Computed values

Task: estimate the r2SCAN+rVV10 result for the reaction Hf(Me2amd)* + 3 F* → Hf vacancy + HfF3(Me2amd)(g) (Me2amd = N,N'-dimethylacetamidinate) at a top Hf atom (originally bonded to already come out onto the surface, 6.3 Å from its site, and has 6 F) on F-terminated m-HfO$_2$($\bar{1}$11) (18.3 F nm⁻²) (in a rebuilt form of the surface, 1.31 nm² cell) (remark: not checked against measurements; the surface has many rebuilt forms, and lower ones may exist; the surface is metastable, as it has a lower form).
Answer: desorption energy of the etch product 3.08 eV

Task: estimate the HSE06-D3(BJ)//r2SCAN+rVV10 with a ωB97M-V cluster correction result for the etch step (*O)2SiF2 + MeOH(g) → (*O)SiF2(OCH3) + *OH (MeOH breaking the Si-O back bond) on α-quartz SiO$_2$(0001) with a geminal silanol density of 9.7 nm⁻² (1.44 nm² cell) (remark: not checked against measurements).
Answer: adsorption energy before reaction (negative if bound) -0.78 eV and reaction energy (from the separated reactants to the product) -0.24 eV

Task: estimate the RPBE-D3//r2SCAN+rVV10 result for SiH$_3$(NiPr$_2$) on the 2×1 reconstructed Ge(100) surface terminated by one Cl per dimer atom (coverage 0.78 per nm², reacted: split into SiC6H16NCl (with Cl from the surface, unbound) and H (on Ge), 1 Si-H bond opened) (remark: not checked against measurements; other products may be lower).
Answer: reactive adsorption energy from the gas (negative if exothermic) -0.90 eV

Q: What does ωB97M-V//ωB97X-D3(BJ) give for H⁺ loss from the rearranged gas-phase TiH$_2$Cl$_2$⁺ ion to give TiHCl$_2$ (remark: not checked against measurements; unsure, as CCSD(T) disagrees)?
A: The dissociation energy at 0 K is 7.75 eV.

Task: estimate the RPBE//rev-vdW-DF2 result for the surface reaction CH$_3$OH_ads → CH$_2$OH_ads + H_ads on single-crystal Ir(111).
Answer: activation barrier from the adsorbed reactant 0.75 eV and energy of the transition state relative to the gas-phase reactant 0.71 eV

Task: estimate the r²SCAN result for an In atom (bonded to 5 O; 3.21 Å from the defect) at interstitial H (charge -1; as a hydroxyl; nearest metals Zn at 2.3 Å, Zn at 2.3 Å, Zn at 2.6 Å, Zn at 2.7 Å and Zn at 2.9 Å) in indium zinc oxide (amorphous, 1 In per 5 Zn) (remark: such values missed their lab check, which had only other elements; a learned potential made the glass; it may ionize in a larger cell; metals trap two of the electrons, and in HSE06 such forms are almost never as stable as charge +1; the sign means little, as η is near 1).
Answer: quadrupole coupling C_Q of ¹¹⁵In -125 MHz and field-gradient asymmetry η 0.99

Task: estimate the ωB97M-V//ωB97X-D3(BJ) result for the gas-phase dissociative ionization e⁻ + MoCpH(CO) → MoCp(CO) + H⁺ + 2 e⁻ (remark: not checked against measurements; a ground state's spin is unsure).
Answer: thermochemical threshold energy at 0 K 16.21 eV

Q: What does scalar-relativistic Hartree-Fock give for a pair of neutral He and Sr atoms in vacuum (lowest electronic state found, classical scattering by the repulsive part of the potential, by centre-of-mass energy) (remark: not checked against measurements)?
A: The momentum-transfer cross section (at 100 eV) is 1.72 Å², the momentum-transfer cross section (at 300 eV) is 0.815 Å², the momentum-transfer cross section (at 1000 eV) is 0.300 Å² and the momentum-transfer cross section (at 3000 eV) is 0.103 Å².

Q: What does transition-state theory on r2SCAN+rVV10 give for the reaction [C4H9O3P]H* + HfCp2Me2 → [C4H9O3P]Hf(C5H5)2Me* + CH4 (HfCp2Me2 = bis(cyclopentadienyl)dimethylhafnium) at a full inhibitor layer of butylphosphonic acid (bound by BuPO3H2 → PC4H10O3* + ½ H2; 5.4 per nm²), less one molecule per cell, on pristine W(110) (1.48 nm² cell, gas at 10 Pa) (remark: not checked against measurements; its electronic state is in doubt; the reference layer relaxed to a lower form; with estimated vibrations)?
A: The Arrhenius activation energy of the reaction from the adsorbed state (250 °C) is 1.67 eV, the log10 of the prefactor of the reaction from the adsorbed state in s⁻¹ (250 °C) is 10.0 and the log10 of the rate constant of the reaction from the adsorbed state in s⁻¹ (250 °C) is -6.0.

Q: What does r2SCAN-D4//ωB97X-D3(BJ) give for the dissociative (e,2e) reaction of gas-phase BCl(PH$_3$) leading to neutral B(PH$_3$) and the Cl⁺ ion (remark: not checked against measurements; a ground state's spin is unsure; the neutral has a lower form)?
A: The thermochemical threshold energy at 0 K is 17.62 eV.

Q: What does HSE06 on r2SCAN geometries give for a Ga atom (with a share of the trapped electrons; neighbours O at 1.82, 1.89 and 2.00 Å; nearest metal Zn at 2.39 Å; 3.39 Å from the defect) at interstitial H (charge -1; as a hydroxyl; nearest metals Ga at 2.4 Å, Zn at 2.5 Å, Zn at 2.5 Å, Zn at 2.6 Å and Zn at 3.0 Å) in amorphous Ga-Zn oxide (Ga:Zn = 1:5) (remark: such values missed their lab check; a learned potential made the glass; it may ionize in a larger cell; metals trap two of the electrons, and in HSE06 such forms are almost never as stable as charge +1; includes a lasting rearrangement of the glass; the sign means little, as η is near 1)?
A: The quadrupole coupling C_Q of ⁷¹Ga is 27.6 MHz and the field-gradient asymmetry η is 0.92.

Q: What does B2GP-PLYP-D3(BJ)//ωB97X-D3(BJ) give for gaseous MoO(OH)2 (name: dihydroxooxomolybdenum) (remark: not checked against measurements; a ground state's spin is unsure)?
A: The vertical ionization energy is 8.34 eV, the adiabatic ionization energy is 7.76 eV, the vertical electron affinity is 0.98 eV and the adiabatic electron affinity is 1.26 eV.

Task: estimate the LDA result for polar orthorhombic (Pca21) Hf0.25Zr0.75O2 with Y on 12.5% of the cation sites and compensating vacancies on 3.12% of the O sites (stress-free, one quasi-random Zr21Hf7Y4O62 cell) (remark: not checked against measurements; a more distorted form of the stress-free polar phase is lower).
Answer: Hill bulk modulus 216 GPa and Hill shear modulus 85 GPa

Q: What does r2SCAN + defect scattering theory give for TiSi in Pnma (remark: not checked against measurements; this defect holds the excess only below a site fraction of about 2e-07 at 400 °C; only the initial slope, as a whole at.% may add far less)?
A: The residual resistivity per at.% of excess Si (dilute limit, with Ti vacancy as the compensating defect) is 230 μΩ cm.

Task: estimate the scalar-relativistic r2SCAN result for an isolated pair of neutral Nb and Pt atoms (lowest electronic state found).
Answer: highest occupied orbital energy (0.35 Å apart) -2.22 eV, highest occupied orbital energy (0.4 Å apart) -2.08 eV, highest occupied orbital energy (0.45 Å apart) -2.49 eV, highest occupied orbital energy (0.5 Å apart) -3.53 eV, highest occupied orbital energy (0.6 Å apart) -2.55 eV and highest occupied orbital energy (0.7 Å apart) -3.63 eV

Q: What does r²SCAN give for a Ga atom (bonded to 4 O; 3.41 Å from the defect) at interstitial H (charge -1; as a hydroxyl; nearest metals Ga at 2.4 Å, In at 2.4 Å, Zn at 2.4 Å, In at 2.7 Å and Ga at 3.4 Å) in a-InGaZnO$_4$ model prepared by cooling at 3 K/ps (remark: not checked against measurements; a learned potential made the glass; metals trap two of the electrons, and in HSE06 such forms are almost never as stable as charge +1; includes a lasting rearrangement of the glass; without the cell's charged background, about 0.2 eV higher per unit of positive charge; with the core hole its sign may differ)?
A: The initial-state Ga 1s binding-energy shift (relative to its element's mean in the defect-free film) is 0.13 eV and the initial-state Ga 1s binding-energy shift (relative to the same atom without the defect) is -0.06 eV.

Task: estimate the r2SCAN+rVV10 result for the band of the O-H stretch of OH bonded to Zr (3 modes per cell) on OH-covered monoclinic ZrO$_2$($\bar{1}$11) (2.3 terminal OH nm⁻², 2.3 bridging OH nm⁻², 2.3 H$_2$O nm⁻²) (1.3 nm² cell).
Answer: mean length of the stretching bonds 0.963 Å and Cartesian force constant between the bond's two atoms (along the bond) 49.2 eV/Å²

Q: What does ωB97M-V//ωB97X-D3(BJ) give for gaseous WO2H (name: hydridodioxotungsten) (remark: not checked against measurements; spin-contaminated)?
A: The vertical electron affinity is 1.89 eV.

Task: estimate the r2SCAN+rVV10 result for SiI4 adsorbed on bare C54-TiSi2(001) (coverage 0.64 per nm², intact) (remark: partly dissociated, with a bond stretched by over 18%; the thin slab distorts; the surface is metastable, as it has a lower form; at best metastable, as a reacted form is lower in r2SCAN+rVV10; a bond of the surface opens).
Answer: shortest bond from adsorbate I to surface Ti 2.78 Å and largest change in I-Si bond length on adsorption 0.604 Å

Task: estimate the r²SCAN result for an O atom (bonded to 2 Ga and 1 Zn; 3.31 Å from the defect) at an O vacancy (charge +2; the missing O was bonded to 1 Ga and 3 Zn; nearest metals Zn at 2.2 Å, Zn at 2.4 Å, Ga at 2.7 Å, Zn at 2.9 Å and In at 3.5 Å) in In-Ga-Zn oxide (amorphous, 1:2:1 metal atomic ratio) (remark: such values missed their lab check; a learned potential made the glass).
Answer: quadrupole coupling C_Q of ¹⁷O 4.73 MHz and field-gradient asymmetry η 0.45

Task: estimate the r2SCAN+rVV10 result for a single Mo adatom on Ti-substituted Co(0001) (Ti in 1/4 of the top layer) (remark: not checked against measurements; the added element's arrangement is assumed).
Answer: hopping diffusion barrier in the easiest direction 0.895 eV and barrier for exchange with a surface atom 1.564 eV

Task: estimate the ωB97M-V//ωB97X-D3(BJ) result for the removal of one chlorine atom from an isolated PO$_2$Cl molecule to leave PO$_2$ (remark: not checked against measurements).
Answer: bond dissociation energy at 0 K 3.49 eV

Q: What does LAK on r2SCAN geometries give for an In atom (neighbours O at 2.11, 2.13, 2.18, 2.22, 2.27 and 2.36 Å; nearest metal In at 3.07 Å; 4.39 Å from the defect) at an O vacancy holding one H (charge 0; as H on metal; the missing O was bonded to 2 In, 1 Ga and 1 Zn; nearest metals In at 1.7 Å, In at 1.8 Å, Ga at 2.5 Å, Zn at 2.6 Å and Zn at 3.2 Å) in In-Ga-Zn oxide (amorphous, 2:1:3 metal atomic ratio) (remark: a learned potential made the glass; this form is never the stable one in HSE06)?
A: The net s spin on the atom (in its PAW sphere) is -0.001 electrons, the net p spin on the atom (in its PAW sphere) is -0.001 electrons and the net d spin on the atom (in its PAW sphere) is 0.000 electrons.

Q: What does r²SCAN give for an O atom (bonded to 2 Ga; to 2 Ga and 1 Zn without the defect; 2.67 Å from the defect) at interstitial H (charge -1; as H on metal; nearest metals Ga at 1.6 Å, Zn at 1.7 Å, Ga at 2.5 Å, Ga at 3.0 Å and In at 3.0 Å) in In-Ga-Zn oxide (amorphous, 2:3:1 metal atomic ratio) (remark: not checked against measurements; a learned potential made the glass; usually not the lowest form at this charge; includes a lasting rearrangement of the glass; without the cell's charged background, about 0.2 eV higher per unit of positive charge; with the core hole its sign may differ)?
A: The initial-state O 1s binding-energy shift (relative to its element's mean in the defect-free film) is -0.87 eV and the initial-state O 1s binding-energy shift (relative to the same atom without the defect) is -0.31 eV.

Task: estimate the PBEsol ΔSCF on r2SCAN geometries result for a pair made of an interstitial hydrogen atom and an interstitial hydrogen atom (H$_{i}$–H$_{i}$) in hafnon (HfSiO$_4$) (charge -2, atom: Hf with 8 O at 2.10 to 2.33 Å, 2.9 Å from the defect) (remark: such values missed their lab check, which had only other elements; the frozen core may make Hf's shifts 10 to 20% too large).
Answer: core-level Hf 4f binding-energy shift (relative to the perfect crystal) -0.92 eV

Q: What does PBE0-D3(BJ)/SMD//B3LYP-D4 give for Si–O scission (cluster: Si(CH$_3$)$_2$(OH)-OSiH$_3$, model for: low-k OSG, etchant: HF, solvent: water) (3 further explicit waters, etchant at 1 mol/L, an alternative to the lowest path found, associative path) (remark: this method missed its lab check)?
A: The Gibbs energy barrier at 25 °C (largest rise from the reactants or any minimum reached first) is 82.9 kJ/mol.

Task: estimate the rev-vdW-DF2 result for adsorbed CH$_3$CC on Al/Ir-terminated IrAl(110) (remark: this method missed its lab check).
Answer: formation energy (against CH4(g) and H2(g)) 3.28 eV

Task: estimate the RPBE on rescaled r2SCAN geometries result for a substrate-free layer, 0.7 nm thick, parallel to the (10$\bar{1}$0) plane of Ru in P6$_3$/mmc (6 atomic layers, both faces Ru-terminated and cut 0.78 Å above the next layer, with 8.7 F atoms/nm² adsorbed in an ordered layer on the top face) (remark: not checked against measurements).
Answer: adsorption energy per F atom (against ½ F2, negative if bound, without zero-point energy) -2.78 eV

Task: estimate the ωB97M-V/SMD//B3LYP-D4 result for Si(GeH$_3$)(OH)$_2$–GeH$_3$ + H2O (aqueous Si–Ge cleavage assisted by HF, SiGe cluster model) (3 further explicit waters, etchant at 1 mol/L, direct path with no adduct) (remark: this method missed its lab check; ωB97M-V's barriers for Ge and SiGe are far above those from measured etch rates).
Answer: Gibbs energy barrier at 25 °C (largest rise from the reactants or any minimum reached first) 85.8 kJ/mol, log10 of the Eyring rate per bond in s⁻¹ (25 °C, 1 mol/L of etchant) -2.2 and log10 of the second-order Eyring rate constant per bond in L mol⁻¹ s⁻¹ (25 °C, dilute limit) -2.2

Q: What does ωB97M-V//ωB97X-D3(BJ) give for gaseous ZrCl3(NC4H8) (name: trichloro(pyrrolidino)zirconium) (remark: not checked against measurements)?
A: The vertical ionization energy is 9.07 eV, the adiabatic ionization energy is 8.24 eV, the vertical electron affinity is 0.48 eV, the adiabatic electron affinity is 1.08 eV and the anion vertical detachment energy is 1.67 eV.

Q: What does r2SCAN+rVV10 give for planar-constrained hexagonal h-Al$_{0.67}$Sc$_{0.33}$N with 8.33% of the cations replaced by Ga (clamped to the wurtzite phase's (0001) plane at -3% biaxial strain, one quasi-random Al28Sc16Ga4N48 cell)?
A: The effective coordination number of Al is 3.2, the mean bond length of Al is 1.785 Å, the effective coordination number of Sc is 3.9, the mean bond length of Sc is 1.989 Å, the effective coordination number of Ga is 3.0 and the mean bond length of Ga is 1.800 Å.

Task: estimate the RPBE//rev-vdW-DF2 result for the formation of MoO(HCl)(NH)Cl$_2$* from MoO(NH$_2$)Cl$_3$* on the Mo/N-terminated (001) surface of β-Mo$_2$N (remark: only an estimate, as no saddle converged).
Answer: activation barrier from the adsorbed reactant 1.45 eV